First-principles data

With WC, we obtain for the (100) surface of Sc5InN6 (C2/m) (6.8 Å film) (remark: doubtful: it includes the strain energy of another functional's geometry) a specific surface energy of 1.37 J m-2.
With DFT (PBEsol), we obtain for the ordered Mg<sub>0.5</sub>Cd<sub>0.5</sub>Se(11-20) surface (P3m1) (4.3 Å thin film) a specific surface energy of 0.35 J m-2.
With DFT (PBE), we obtain for the indium monotelluride(001) surface (Fm-3m) (15.4 Å thin film) (remark: doubtful: it includes the strain energy of another functional's geometry) a specific surface energy of 0.11 J m-2.
Calculations on the lithium metagermanate(100) surface (Cmc2<sub>1</sub>) (4.8 Å thin film) with WC (remark: doubtful: it includes the strain energy of another functional's geometry) yield a specific surface energy of 0.69 J m-2.
Measurements on Ga (Cmce) find a mean surface energy of 0.77 J/m² (293 K). With PET-MAD-S 1.6 (machine-learned potential), we obtain for the gallium-I(010) surface (3.8 Å thin film) a specific surface energy of 0.70 J m-2.
Calculations on the rutile tin dioxide(100) surface (P4<sub>2</sub>/mnm) (7.2 Å thin film) with SevenNet-l3i5 (machine-learned potential) yield a specific surface energy of 1.09 J m-2.
Calculations on the ZrMoTe<sub>8</sub>(100) surface (P422) (13.1 Å thin film) with PET-OMat-S (machine-learned potential) yield a specific surface energy of 0.11 J m-2.
With DFT (PBEsol), we obtain for the (110) surface of zircon-type YAsO4 (I41/amd) (7.5 Å film) a specific surface energy of 0.88 J m-2.
With DFT (PBEsol), we obtain for the Ti<sub>2</sub>NCl(10-10) surface (P-3m1) (7.9 Å thin film) a specific surface energy of 0.89 J m-2.
Calculations on the anti-CdI2-type dititanium oxide(10-10) surface (P-3m1) (5.2 Å thin film) with DFT (PBE) yield a specific surface energy of 2.51 J m-2.
Calculations on the PdNiSi<sub>4</sub>(11-20) surface (R-3m) (5.9 Å thin film) with DFT (PBE) (remark: doubtful: it includes the strain energy of another functional's geometry) yield a specific surface energy of 1.06 J m-2.
In experiments on In (I4/mmm), the mean surface energy is 0.674 J/m² (high temperature, near melting point). Calculations on the bcc indium(111) surface (9.7 Å thin film) with DFT (PBE) (remark: doubtful: it includes the strain energy of another functional's geometry) yield a specific surface energy of 0.31 J m-2.
Calculations on the LiFe<sub>2</sub>ZnAs<sub>2</sub>(110) surface (Pmma) (3.8 Å thin film) with DFT (PBEsol) (remark: doubtful) yield a specific surface energy of 1.35 J m-2.
When Cu (Fm-3m) is measured, the mean surface energy is 1.72 J/m² (solid at melting point). Calculations on the hcp copper(0001) surface (P6<sub>3</sub>/mmc) (4.2 Å thin film) with PET-OMAD-S (machine-learned potential) yield a specific surface energy of 1.63 J m-2.
With DFT (PBE), we obtain for the ordered In<sub>0.5</sub>Al<sub>0.5</sub>N(11-20) surface (R3m) (8.3 Å thin film) a specific surface energy of 1.36 J m-2.
Calculations on the NbWGe<sub>2</sub>Si<sub>2</sub>(100) surface (C2/m) (4.1 Å thin film) with r2SCAN meta-GGA yield a specific surface energy of 1.69 J m-2.